Computed values

PBEsol predicts that Si at the As position (Si<sub>As</sub>) in La<sub>2</sub>Pd<sub>2</sub>PAsO<sub>2</sub> (P4mm, no. 99) (substitution level 1/4) has a density of states within about 0.4 eV of the Fermi level of 0.381 states/eV per atom.
HSE06 predicts that La<sub>2</sub>Au<sub>4</sub>InGa<sub>3</sub> (P-4m2, no. 115) has a density of states within about 0.4 eV of the Fermi level of 0.416 states/eV per atom.
r2SCAN+D3(BJ)-ATM gives I at the Te position (I<sub>Te</sub>) (site 1 of 3) in TiPt<sub>2</sub>Se<sub>3</sub>Te<sub>3</sub> (P3m1, no. 156) (substitution level 1/12) (remark: doubtful: the cell isn't fully relaxed) a density of states within about 0.4 eV of the Fermi level of 0.397 states/eV per atom, a spin polarisation near the Fermi level of 32.09 %, a net spin moment of the cell of 1.379 μB and a largest spin moment on one atom of 0.443 μB.
HSEsol predicts that Y5Si3 (P63/mcm) has a density of states within about 0.4 eV of the Fermi level of 0.431 states/eV per atom.
r2SCAN+SOC gives As at the Ge position (As<sub>Ge</sub>) (site 1 of 3) in La<sub>2</sub>Ni<sub>3</sub>PtGe<sub>4</sub> (C222, no. 21) (substitution level 1/12) a density of states within about 0.4 eV of the Fermi level of 0.578 states/eV per atom.
BEEF-vdW predicts that Nb has a density of states within about 0.4 eV of the Fermi level of 1.510 states/eV per atom.
M06-SX gives A15 V<sub>3</sub>Ir a density of states within about 0.4 eV of the Fermi level of 0.311 states/eV per atom.
PBEsol predicts that ZrNi6Pt2 (Immm) has a density of states within about 0.4 eV of the Fermi level of 1.305 states/eV per atom and an energy of mixing from ZrPt8 and ZrNi8 in the I4/mmm structure of -26.75 meV/atom.
HISS gives B at the Ge position (B<sub>Ge</sub>) in orthorhombic Cu<sub>2</sub>GeSe<sub>3</sub> (substitution level 1/5) a density of states within about 0.4 eV of the Fermi level of 0.152 states/eV per atom.
BLYP predicts that Hf at the Ti position (Hf<sub>Ti</sub>) in TiRuSi (Pnma, no. 62) (substitution level 1/8) has a density of states within about 0.4 eV of the Fermi level of 0.566 states/eV per atom.
HSE12 gives Bi at the Te position (Bi<sub>Te</sub>) in HfTiSe<sub>3</sub>Te (P3m1, no. 156) (substitution level 1/4) a density of states within about 0.4 eV of the Fermi level of 0.261 states/eV per atom.
r²SCAN predicts that LaY<sub>6</sub>LuSi<sub>8</sub> (Cm, no. 8) has a density of states within about 0.4 eV of the Fermi level of 0.573 states/eV per atom, a shear modulus (Hill average) of 62.01 GPa, a Young's modulus (Hill average) of 150.2 GPa, an energy of mixing from LaY3Si4 and Y3LuSi4 in the Cm structure of -2.026 meV/atom, a Poisson's ratio (Hill average) of 0.211 and a longitudinal speed of sound in a polycrystal of 5.807 km/s.
optB86b-vdW gives Pb<sub>7</sub>Ga<sub>2</sub> (P-31m, no. 162) a density of states within about 0.4 eV of the Fermi level of 0.473 states/eV per atom.
r2SCAN+D3(BJ) gives N at the S position (N<sub>S</sub>) in TiS (P6<sub>3</sub>/mmc, no. 194) (substitution level 1/18) a density of states within about 0.4 eV of the Fermi level of 0.594 states/eV per atom.
HSE12s predicts that a neutral Pd-on-Se antisite (Pd<sub>Se</sub>) in Pd<sub>2</sub>Se<sub>3</sub> (R-3c, no. 167) (supercell of 30 atoms) has a density of states within about 0.4 eV of the Fermi level of 0.411 states/eV per atom.
SOGGA predicts that a neutral vacancy on the W sublattice (v<sub>W</sub>) (site 4 of 4) in V<sub>5</sub>W<sub>11</sub> (P4/mmm, no. 123) (supercell of 32 atoms) has a density of states within about 0.4 eV of the Fermi level of 0.683 states/eV per atom.